Simulation summary

Calculations on polar orthorhombic (Pca21) HfO2 with uncompensated vacancies on 3.12% of the O sites ((111) film at 0% biaxial strain, Hf32O62 cell, single domain, axis 1 the long one and 3 along the polarization as counted from fluorite) with LDA (remark: not checked against measurements) yield an e33 piezoelectric coefficient of -1.76 C/m2, an e31 piezoelectric coefficient of -1.15 C/m2, an e32 piezoelectric coefficient of -1.35 C/m2, an e15 piezoelectric coefficient of -0.12 C/m2 and an e24 piezoelectric coefficient of 0.73 C/m2.
Calculations on the HfN/o-ZrO2/HfN stack in short circuit ((001)-oriented Pca2_1 film, Hf-terminated (111) electrodes) (8 cation planes thick, rock-salt HfN strained to fit the film, abrupt single-domain model, polarization counted from cubic fluorite) with TASK on r2SCAN+rVV10 geometries (remark: the same calculation in r2SCAN+rVV10 missed its lab check; a band edge is near the Fermi level in r2SCAN+rVV10, so carriers may spill into the film; includes any change in the interface's bonding) yield a ΔΦB for electrons (P away from electrode − P toward electrode) of 1.00 eV.
With DD-PBE0 on HSE06 geometries, we obtain for Mn on Si's site in diamond cubic Si in Fd-3m (charge +1, spin 1, about Td symmetry, nucleus: Mn with 4 Si at 2.48 to 2.49 Å, part of the defect and with the most spin) (remark: transition-metal guests' couplings missed their lab check; may be spin-contaminated; the orbital term is left out, and may be large) a ⁵⁵Mn isotropic hyperfine coupling constant of -39.3 MHz and a dipolar part T of the ⁵⁵Mn hyperfine interaction (A∥ = a_iso + 2T) of 0.00 MHz.
Calculations on germanium on the nitrogen site in β-Si3N4 (on the N site with 3 Si neighbours at a mean 1.73 Å, net spin 0 μB at charge +3 and 1 μB at charge +2, in a metastable form at charge +3) with r²SCAN (remark: one charge is never the lowest (negative U); one charge would lose its carrier to a band) yield an offset ΔQ of the potential energy curve minima for charge states +3 and +2 of 4.64 amu^½ Å and a maximum ionic displacement between the +3 and +2 charge states of 0.66 Å.
With r2SCAN+rVV10, we obtain for the etch step CF3I(g) → CF3 (on 1 O and 1 Ti) + I (on 1 Ti) (CF3I breaking its C-I bond) on bare TiO2-terminated tetragonal SrTiO3(001) (1.21 nm² cell) an interatomic I-C distance in the activated complex (bond cleaved by the reaction) of 2.63 Å and a lower bound on ν‡, the imaginary frequency at the saddle point of 322 cm⁻¹.
Calculations on the V_Ta–Cl complex in trigonal Ta2N in No. 162 (Cl next to 5 Ta and 4 N, including the vacancy's formation, Cl taken from Cl2 gas, removed Ta referred to the pure element) with r²SCAN (remark: not checked against measurements) yield a solution energy E_sol excluding zero-point energy of 3.00 eV and a zero-point-corrected energy of solution ΔE_sol of 3.03 eV.
With scalar-relativistic ωB97M-V, we obtain for an isolated pair of neutral Li and C atoms (lowest electronic state found, relative to the separate atoms) (remark: not checked against measurements) a two-body interaction energy at 0.25 Å separation of 341.9 eV, a two-body interaction energy at 0.3 Å separation of 230.7 eV, a two-body interaction energy at 0.35 Å separation of 159.8 eV, a two-body interaction energy at 0.4 Å separation of 113.2 eV, a two-body interaction energy at 0.45 Å separation of 82.13 eV and a two-body interaction energy at 0.5 Å separation of 60.95 eV.
With harmonic transition-state theory on RPBE//rev-vdW-DF2, we obtain for the surface reaction SiH3CH3* → SiH2CH3* + H* on the Ni-terminated δ-Ni2Si(100) surface (axes b < a < c) (remark: it probably has a faster way to split) a log₁₀ of the forward rate constant kf (s⁻¹) at 200 °C of 11.7, a log₁₀ of the forward rate constant kf (s⁻¹) at 300 °C of 12.0, a log₁₀ of the forward rate constant kf (s⁻¹) at 400 °C of 12.2, a log10 of the backward rate constant in site⁻¹ s⁻¹ at 300 °C and unit coverages of 8.2 and a reactive sticking coefficient at 300 °C (log10) of 0.0.
With PBE0-D3(BJ)//ωB97X-D3(BJ), we obtain for the gas-phase dissociative ionization e⁻ + MoO2Cl2 → MoOCl2 + O⁺ + 2 e⁻ (remark: not checked against measurements) a thermochemical reaction threshold ΔE(0 K) of 19.68 eV.
Calculations on the aqueous-phase transformation of octahedral [SnCl3(OH)2(H2O)]⁻ (S = 0) into trigonal bipyramidal [SnCl3(OH)2]⁻ (S = 0) (balanced by liquid water) with LC-ωPBE-D3(BJ)/SMD//B3LYP-D4 with no outer waters (remark: not checked against measurements) yield a standard free energy change ΔG° at 25 °C of -0.6 kJ mol⁻¹.
Calculations on the aqueous cleavage of the Ge-Si bond of GeH2(SiH3)-SiH3 (a cluster model of SiGe) by water (helped by HF) (3 further explicit waters, etchant at 1 mol/L, direct path with no adduct) with ωB97M-V/SMD//B3LYP-D4 (remark: this method missed its lab check; ωB97M-V's barriers for Ge and SiGe are far above those from measured etch rates) yield a gas-phase electronic energy component of the Gibbs free energy of activation at 25 °C of 186.4 kJ mol⁻¹, a continuum solvation contribution to ΔG‡ at 25 °C of -45.8 kJ mol⁻¹, a ΔZPE‡ at 25 °C of -7.4 kJ mol⁻¹, a thermal enthalpy contribution to the Gibbs free energy of activation at 25 °C of 3.0 kJ mol⁻¹ and an entropic component of the activation free energy (−TΔS, 25 °C) of 46.7 kJ mol⁻¹.
With RPBE, we obtain for a single Rh adatom on Rh(111) with Sb in a quarter of its top layer (remark: the same calculation in r2SCAN+rVV10 missed its lab check on metal adatoms; the added element's arrangement is assumed) a ΔE_ads from the free atom (negative = exothermic) of -3.352 eV.
With HISS, we obtain for osmium on the silicon site in alpha-quartz SiO2 (net spin 3 μB at charge -1 and 2 μB at charge -2, in a metastable form at charge -1) (remark: such values missed their lab check) a photon energy of vertical emission on electron capture at charge -1, if radiative of 1.43 eV, an E_abs for electron photoemission to the conduction band from q = -2 (vertical) of 4.20 eV, a vertical emission energy for radiative hole capture at charge state -2 of 4.78 eV and an E_abs for hole photoemission to the valence band from q = -1 (vertical) of 7.54 eV.
With r²SCAN, we obtain for trigonal SrAl2Si2 in No. 164 (r2SCAN structure) a G/A (ballistic) across (0001) of 0.0328 ×10¹⁵ S/m², a G/A (ballistic) across (10-10) of 0.0602 ×10¹⁵ S/m², a G/A (ballistic) across (11-20) of 0.0609 ×10¹⁵ S/m² and a G/A (ballistic) across (10-11) of 0.0565 ×10¹⁵ S/m².
With r²SCAN, we obtain for Si substituting for Al at the coincidence interface of Al3Sc(111) with Ta-terminated WC-type TaN(0001) (one solute atom per 0.87 nm², matched at 1:4 surface cells, rotated by 0°, TaN strained by -1.6% and -1.6%) (remark: not checked against measurements; an idealized interface, with no sites tried inside the TaN; the host has moments that may be an artifact; the conductor would break within itself first) a free-surface segregation energy from a substitutional site in bulk Al3Sc (negative if bound), solute on the Al3Sc fracture surface of -0.55 eV.
With HSE06, we obtain for a vacancy of Ge next to a vacancy of Ge in diamond-cubic Ge in Fd-3m (at the measured lattice, charge -2, spin 1, about C2h symmetry, nucleus: Ge with 4 Ge at 2.45 to 2.52 Å, 2.52 Å from the atom with the most spin, mean of 4 alike) (remark: the ground state is unsure; probably depends on the cell's size) a Voronoi spin population of the atom of 0.042 electrons, a spin-up minus spin-down s occupation in the atom's PAW sphere of 0.004 electrons, a Np↑ − Np↓ in the atom's PAW sphere of 0.017 electrons and a d-projected spin magnetization within the atom's PAW sphere of 0.001 electrons.